Calculated properties

* B-doped layered hexagonal GaN (16.7% of cation sites, layers held flat), wz (0001) in-plane lattice, ε∥ = 0%, 1 SQS, Ga40B8N48: r2SCAN+rVV10 effective coordination number of Ga 3.2, mean bond length of Ga 1.867 Å, effective coordination number of B 2.9, mean bond length of B 1.486 Å, effective coordination number of N 2.5, mean bond length of N 1.712 Å
* In-substituted wurtzite GaN (16.7% cation-site substitution), fully relaxed Ga40In8N48 supercell, one special quasi-random structure: r2SCAN+rVV10 effective coordination number of Ga 4.0, mean bond length of Ga 1.953 Å, effective coordination number of In 4.0, mean bond length of In 2.120 Å, effective coordination number of N 3.9, mean bond length of N 1.970 Å
* vacancy-compensated Ga-doped Pca2₁ ZrO2, Ga on 6.25% of cation sites and vacancies on 1.56% of O sites, (001) thin film under -2% biaxial strain, one quasirandom Zr30Ga2O63 supercell: r2SCAN+rVV10 effective coordination number of Ga 5.2, mean bond length of Ga 1.963 Å, effective coordination number of Zr 6.7, mean bond length of Zr 2.127 Å, effective coordination number of O 3.4, mean bond length of O 2.116 Å
* Y-substituted wurtzite GaN (16.7% cation-site substitution), (0001) thin film under +1% biaxial strain, one quasirandom Ga40Y8N48 supercell: r2SCAN+rVV10 effective coordination number of Ga 4.0, mean bond length of Ga 1.967 Å, effective coordination number of Y 4.0, mean bond length of Y 2.225 Å, effective coordination number of N 3.8, mean bond length of N 1.987 Å
* vacancy-compensated Ge-doped zinc-blende GaN (Ge on 18.8% and vacancies on 6.25% of cation sites), fully relaxed Ga36Ge9N48 supercell, one special quasi-random structure: r2SCAN+rVV10 effective coordination number of Ga 3.9, mean bond length of Ga 1.938 Å, effective coordination number of Ge 3.8, mean bond length of Ge 1.862 Å, effective coordination number of N 3.7, mean bond length of N 1.921 Å
* La-substituted wurtzite GaN (41.7% cation-site substitution), fully relaxed Ga28La20N48 supercell, one special quasi-random structure: r2SCAN+rVV10 effective coordination number of Ga 3.8, mean bond length of Ga 1.979 Å, effective coordination number of La 4.0, mean bond length of La 2.388 Å, effective coordination number of N 3.0, mean bond length of N 2.042 Å
* rocksalt-structured GaN with 4.17% of its cation sites taken by Mg and 2.08% by Nb, fully relaxed Ga45Mg2NbN48 supercell, one special quasi-random structure: r2SCAN+rVV10 effective coordination number of Ga 6.0, mean bond length of Ga 2.106 Å, effective coordination number of Nb 6.0, mean bond length of Nb 2.097 Å, effective coordination number of Mg 6.0, mean bond length of Mg 2.186 Å
* tetragonal (P42/nmc) ZrO2 with Ga on 12.5% of the cation sites and compensating vacancies on 3.12% of the O sites, clamped to the polar phase's (001) plane at 0% biaxial strain, in its own lowest orientation, one quasi-random Zr28Ga4O62 cell: r2SCAN+rVV10 (remark: the tetragonal cell is distorted, and is tetragonal only on average) effective coordination number of Ga 4.2, mean bond length of Ga 1.904 Å, effective coordination number of Zr 6.4, mean bond length of Zr 2.143 Å, effective coordination number of O 3.1, mean bond length of O 2.110 Å
* Ga/F co-substituted polar orthorhombic ZrO2, Ga at 12.5% of the cation sublattice and F at 6.25% of the anion sublattice, fully relaxed Zr28Ga4O60F4 supercell, one special quasi-random structure: r2SCAN+rVV10 effective coordination number of Ga 5.0, mean bond length of Ga 1.972 Å, effective coordination number of Zr 6.4, mean bond length of Zr 2.131 Å, effective coordination number of O 3.2, mean bond length of O 2.108 Å
* GaN (wurtzite), Zn content 12.5% and Ti content 12.5% of cation sites, fully relaxed Ga36Zn6Ti6N48 supercell, one special quasi-random structure: r2SCAN+rVV10 effective coordination number of Ga 3.9, mean bond length of Ga 1.944 Å, effective coordination number of Ti 3.9, mean bond length of Ti 1.926 Å, effective coordination number of Zn 3.9, mean bond length of Zn 2.020 Å
* In-substituted wurtzite GaN (8.33% cation-site substitution), (0001) thin film under +2% biaxial strain, one quasirandom Ga44In4N48 supercell: r2SCAN+rVV10 effective coordination number of Ga 4.0, mean bond length of Ga 1.968 Å, effective coordination number of In 4.0, mean bond length of In 2.134 Å, effective coordination number of N 3.9, mean bond length of N 1.976 Å
* cubic zinc-blende GaN with 8.33% of the cations substituted by Zn and 8.33% by Si, fully relaxed Ga40Zn4Si4N48 supercell, one special quasi-random structure: r2SCAN+rVV10 effective coordination number of Ga 4.0, mean bond length of Ga 1.940 Å, effective coordination number of Si 3.9, mean bond length of Si 1.773 Å, effective coordination number of Zn 4.0, mean bond length of Zn 2.009 Å
* wurtzite GaN with Ca on 4.17% of the cation sites and Si on 4.17% of the cation sites, stress-free, one quasi-random Ga44Ca2Si2N48 cell: r2SCAN+rVV10 effective coordination number of Ga 4.0, mean bond length of Ga 1.945 Å, effective coordination number of Ca 4.0, mean bond length of Ca 2.229 Å, effective coordination number of Si 4.0, mean bond length of Si 1.777 Å
* wurtzite GaN with La on 16.7% of the cation sites, (0001) film at 0% biaxial strain, one quasi-random Ga40La8N48 cell: r2SCAN+rVV10 effective coordination number of Ga 3.9, mean bond length of Ga 1.965 Å, effective coordination number of La 4.0, mean bond length of La 2.347 Å, effective coordination number of N 3.5, mean bond length of N 1.978 Å
* Sc-doped layered hexagonal GaN (8.33% of cation sites, layers held flat), wz (0001) in-plane lattice, ε∥ = -1%, 1 SQS, Ga44Sc4N48: r2SCAN+rVV10 effective coordination number of Ga 3.0, mean bond length of Ga 1.826 Å, effective coordination number of Sc 4.1, mean bond length of Sc 2.032 Å, effective coordination number of N 3.0, mean bond length of N 1.836 Å
* layered hexagonal (held flat) GaN with Sc on 16.7% of the cation sites, stress-free, one quasi-random Ga40Sc8N48 cell: r2SCAN+rVV10 effective coordination number of Ga 3.8, mean bond length of Ga 1.968 Å, effective coordination number of Sc 4.6, mean bond length of Sc 2.112 Å, effective coordination number of N 3.8, mean bond length of N 1.989 Å
* GaN (wurtzite), Zn content 4.17% and Sn content 4.17% of cation sites, fully relaxed Ga44Zn2Sn2N48 supercell, one special quasi-random structure: r2SCAN+rVV10 effective coordination number of Ga 4.0, mean bond length of Ga 1.945 Å, effective coordination number of Zn 4.0, mean bond length of Zn 2.021 Å, effective coordination number of Sn 4.0, mean bond length of Sn 2.047 Å
* GaN (wurtzite), Ca content 16.7% and Ta content 8.33% of cation sites, fully relaxed Ga36Ca8Ta4N48 supercell, one special quasi-random structure: r2SCAN+rVV10 effective coordination number of Ga 3.9, mean bond length of Ga 1.956 Å, effective coordination number of Ca 4.0, mean bond length of Ca 2.264 Å, effective coordination number of Ta 3.9, mean bond length of Ta 1.949 Å
* wurtzite GaN with 25% Sc on the cation sublattice, the Sc atoms occupying only every other basal plane, no external stress, supercell composition Ga36Sc12N48: r2SCAN+rVV10 effective coordination number of Ga 4.0, mean bond length of Ga 1.960 Å, effective coordination number of Sc 4.0, mean bond length of Sc 2.058 Å, effective coordination number of N 3.9, mean bond length of N 1.980 Å
* layered hexagonal (held flat) GaN with Mg on 33.3% of the cation sites and Nb on 16.7% of the cation sites, stress-free, one quasi-random Ga24Mg16Nb8N48 cell: r2SCAN+rVV10 effective coordination number of Ga 4.3, mean bond length of Ga 2.006 Å, effective coordination number of Nb 4.5, mean bond length of Nb 2.009 Å, effective coordination number of Mg 4.5, mean bond length of Mg 2.106 Å
* GaN (wurtzite), Ca content 8.33% and Sn content 8.33% of cation sites, fully relaxed Ga40Ca4Sn4N48 supercell, one special quasi-random structure: r2SCAN+rVV10 effective coordination number of Ga 3.9, mean bond length of Ga 1.952 Å, effective coordination number of Ca 4.0, mean bond length of Ca 2.257 Å, effective coordination number of Sn 4.0, mean bond length of Sn 2.066 Å
* wurtzite GaN with Zn on 16.7% of the cation sites and Ge on 16.7% of the cation sites, stress-free, one quasi-random Ga32Zn8Ge8N48 cell: r2SCAN+rVV10 effective coordination number of Ga 3.9, mean bond length of Ga 1.940 Å, effective coordination number of Zn 3.9, mean bond length of Zn 2.012 Å, effective coordination number of Ge 3.9, mean bond length of Ge 1.875 Å
* antipolar orthorhombic (Pbca) Hf0.5Zr0.5O2 with Ga on 6.25% of the cation sites and compensating vacancies on 1.56% of the O sites, clamped to the polar phase's (001) plane at +3% biaxial strain, in its own lowest orientation, one quasi-random Hf15Zr15Ga2O63 cell: r2SCAN+rVV10 effective coordination number of Ga 4.8, mean bond length of Ga 1.989 Å, effective coordination number of Hf 6.8, mean bond length of Hf 2.152 Å, effective coordination number of Zr 6.6, mean bond length of Zr 2.160 Å
* ZB GaN containing 37.5% scandium (cation basis), fully relaxed Ga30Sc18N48 supercell, one special quasi-random structure: r2SCAN+rVV10 effective coordination number of Ga 4.0, mean bond length of Ga 1.964 Å, effective coordination number of Sc 4.0, mean bond length of Sc 2.076 Å, effective coordination number of N 3.9, mean bond length of N 1.999 Å